Simulation summary

We ran PBE+D3 on In$_4$AlGaN$_6$ in #6 (1 + 1 superlattice) (remark: doubtful: the gap is so narrow that the bands may be inverted) and found that its mean electron effective mass is 0.04 electron masses.
When MoWS$_2$Se$_2$ in #187 (1 + 1 superlattice) is calculated with PBE+D3(BJ), the mean electron effective mass is 0.64 electron masses.
When KNaTaNbO6 in R3 (1 + 1 superlattice) is calculated with BLYP, the mean electron effective mass is 0.63 electron masses.
We ran PBE on LaScLu$_2$O$_6$ in #156 (2 + 2 superlattice) and found that its mean electron effective mass is 1.93 electron masses.
We ran PBEsol on AlGaO3 in Cm (2 + 2 superlattice) and found that its mean electron effective mass is 0.42 electron masses.
When MgZnO2 in P3m1 (4 + 4 superlattice) is calculated with PBE, the mean electron effective mass is 0.29 electron masses.
When CsSc$_2$CAs in #99 is calculated with PBEsol (remark: doubtful), the mean electron effective mass is 2.23 electron masses.
When H$_2$CaCdO$_2$Cl$_2$ in #156 (3 + 3 superlattice) is calculated with r2SCAN+D3(BJ), the mean electron effective mass is 0.54 electron masses.